First-principles data

crystal	space group	theory	remark	result
P42/mnm TiO2(110) on I41/amd HfSiO4(100)	-	r2SCAN+rVV10 with HSE06 band edges	-	valence offset (film less substrate) 1.60 eV; conduction offset (film less substrate) -2.32 eV
WTi₂Hf	F4̄3m	r2SCAN	-	net magnetic moment 0.4 μB/atom
CaI₂(0001) grown on tetragonal GeO₂(101)	-	r2SCAN+rVV10	-	work of separation 0.191 J/m²; shortest distance across 3.36 Å; interface dipole -0.0671 eV
Cmcm Ta3N5(110) on Cm AlGa3N4(010) [wurtzite (11-20)]	-	r2SCAN+rVV10 with HSE06 band edges	-	valence offset (film less substrate) 0.0118 eV; conduction offset (film less substrate) -1.49 eV
CuNaS	P6₃/mmc	r2SCAN	-	formation energy -0.8 eV/atom
In(101) grown on AlSb(111)B	-	r2SCAN+rVV10	-	shortest distance across 2.78 Å; interface dipole -0.392 eV
P42/mnm GeO2(110) on F-43m InP(110)	-	r2SCAN+rVV10	-	work of separation 0.694 J/m²; shortest distance across 1.70 Å; interface dipole 1.70 eV
IrO₂(101) grown on monoclinic ZrO₂(110)	-	r2SCAN+rVV10	this method failed a lab check: work of separation	work of separation 1.61 J/m²
CaSO₄(001) grown on Ca₂GeO₄(101), coincidence cell 2	-	r2SCAN+rVV10	-	work of separation 0.853 J/m²; shortest distance across 2.26 Å; interface dipole 2.06 eV
Ba₂MgWO₆(110) grown on SiGe(110)	-	r2SCAN+rVV10	-	work of separation 1.38 J/m²; shortest distance across 1.73 Å; interface dipole -1.98 eV
Bi(0001) contact to ML BiOCl	-	r2SCAN+rVV10 with HSE06 band edges	this method failed a lab check: a barrier's change between two contacts, against spectra	hole barrier 3.70 eV
Ta(110) on TaN-ended Ta2N(−12−11) (ε-Fe2N structure)	-	r2SCAN+rVV10	-	work of separation 4.50 J/m²; work of adhesion (at most twice the metal's surface energy) 4.50 J/m²; contact angle 55.0 degrees; spacing 2.26 Å